DFT results

compound & space group & case & functional & result \\
\hline
NiPtO2 & R-3m & (01-12) surface, slab: large & DFT (r2SCAN) & H$_2$O adsorption energy using the regularized-restored SCAN (r²SCAN) functional -0.64 eV; NH$_3$ adsorption energy using the regularized-restored SCAN (r²SCAN) functional -0.94 eV; E$_{ads}$(H$_2$O) − E$_{ads}$(NH$_3$) (r2SCAN) 0.30 eV \\
WNiP & P$\bar{6}$2m & (11$\bar{2}$1) face, slab: large & DFT (r2SCAN) & H$_2$O adsorption energy using the regularized-restored SCAN (r²SCAN) functional -1.03 eV; NH$_3$ adsorption energy using the regularized-restored SCAN (r²SCAN) functional -1.45 eV; E$_{ads}$(H$_2$O) − E$_{ads}$(NH$_3$) (r2SCAN) 0.42 eV \\
IrSb & P63/mmc & (10-10) surface & DFT (r2SCAN) & H$_2$O adsorption energy using the regularized-restored SCAN (r²SCAN) functional -0.18 eV; NH$_3$ adsorption energy using the regularized-restored SCAN (r²SCAN) functional -0.47 eV; E$_{ads}$(H$_2$O) − E$_{ads}$(NH$_3$) (r2SCAN) 0.28 eV \\
OsRh31Ge16 & Pm & (110) surface, slab: large & DFT (r2SCAN) & H$_2$O adsorption energy using the regularized-restored SCAN (r²SCAN) functional -0.55 eV; NH$_3$ adsorption energy using the regularized-restored SCAN (r²SCAN) functional -1.15 eV; E$_{ads}$(H$_2$O) − E$_{ads}$(NH$_3$) (r2SCAN) 0.60 eV \\
beta-WB & Cmcm & (111) surface, slab: large & DFT (r2SCAN) & H$_2$O adsorption energy using the regularized-restored SCAN (r²SCAN) functional -0.82 eV; E$_{ads}$(H$_2$O) − E$_{ads}$(NH$_3$) (r2SCAN) 0.49 eV \\
Ni$_5$Pt$_3$O$_{12}$ & R3c & (10$\bar{1}$1) face, slab: large & DFT (r2SCAN) & H$_2$O adsorption energy using the regularized-restored SCAN (r²SCAN) functional -1.53 eV; NH$_3$ adsorption energy using the regularized-restored SCAN (r²SCAN) functional -2.18 eV; E$_{ads}$(H$_2$O) − E$_{ads}$(NH$_3$) (r2SCAN) 0.65 eV \\
Cu$_6$PtO$_8$ & Immm & (010) face, slab: large & DFT (r2SCAN) & H$_2$O adsorption energy using the regularized-restored SCAN (r²SCAN) functional -0.75 eV; NH$_3$ adsorption energy using the regularized-restored SCAN (r²SCAN) functional -1.12 eV; E$_{ads}$(H$_2$O) − E$_{ads}$(NH$_3$) (r2SCAN) 0.37 eV \\
Ni2Pt & Amm2 & (001) surface, slab: large & DFT (r2SCAN) & H$_2$O adsorption energy using the regularized-restored SCAN (r²SCAN) functional -0.40 eV \\
cobalt diboride (CoB$_2$) & P2$_1$/m & (011) face, slab: large & DFT (r2SCAN) & H$_2$O adsorption energy using the regularized-restored SCAN (r²SCAN) functional -0.55 eV; NH$_3$ adsorption energy using the regularized-restored SCAN (r²SCAN) functional -1.36 eV; E$_{ads}$(H$_2$O) − E$_{ads}$(NH$_3$) (r2SCAN) 0.81 eV \\
RuIr$_3$ & R$\bar{3}$m & (0001) face, slab: large & DFT (r2SCAN) & H$_2$O adsorption energy using the regularized-restored SCAN (r²SCAN) functional -0.45 eV \\
IrPd$_4$Pt$_{19}$Cu$_8$ & Cmmm & slab: large & DFT (r2SCAN) & H$_2$O adsorption energy using the regularized-restored SCAN (r²SCAN) functional -0.53 eV; NH$_3$ adsorption energy using the regularized-restored SCAN (r²SCAN) functional -1.23 eV; E$_{ads}$(H$_2$O) − E$_{ads}$(NH$_3$) (r2SCAN) 0.70 eV \\
Ni9Si2As & P4/mmm & (113) surface & DFT (r2SCAN) & H$_2$O adsorption energy using the regularized-restored SCAN (r²SCAN) functional -0.45 eV; NH$_3$ adsorption energy using the regularized-restored SCAN (r²SCAN) functional -0.97 eV; E$_{ads}$(H$_2$O) − E$_{ads}$(NH$_3$) (r2SCAN) 0.51 eV \\
Cu2In3 & P-3m1 & - & DFT (r2SCAN) & H$_2$O adsorption energy using the regularized-restored SCAN (r²SCAN) functional -0.41 eV; E$_{ads}$(H$_2$O) − E$_{ads}$(NH$_3$) (r2SCAN) 0.24 eV \\
Rh2Ir2Cu & R-3m & (0001) surface & DFT (r2SCAN) & H$_2$O adsorption energy using the regularized-restored SCAN (r²SCAN) functional -0.51 eV; NH$_3$ adsorption energy using the regularized-restored SCAN (r²SCAN) functional -1.03 eV; E$_{ads}$(H$_2$O) − E$_{ads}$(NH$_3$) (r2SCAN) 0.52 eV \\
Ba$_4$P$_2$S & I$\bar{4}$2d & (100) face & DFT (r2SCAN) & H$_2$O adsorption energy using the regularized-restored SCAN (r²SCAN) functional -1.06 eV \\
IrGeAs & Pmn2$_1$ & (110) face, slab: large & DFT (r2SCAN) & H$_2$O adsorption energy using the regularized-restored SCAN (r²SCAN) functional -0.46 eV; NH$_3$ adsorption energy using the regularized-restored SCAN (r²SCAN) functional -0.88 eV; E$_{ads}$(H$_2$O) − E$_{ads}$(NH$_3$) (r2SCAN) 0.42 eV \\
Ni$_6$B$_5$ & Cmcm & (130) face, slab: large & DFT (r2SCAN) & H$_2$O adsorption energy using the regularized-restored SCAN (r²SCAN) functional -0.69 eV; NH$_3$ adsorption energy using the regularized-restored SCAN (r²SCAN) functional -1.20 eV; E$_{ads}$(H$_2$O) − E$_{ads}$(NH$_3$) (r2SCAN) 0.51 eV \\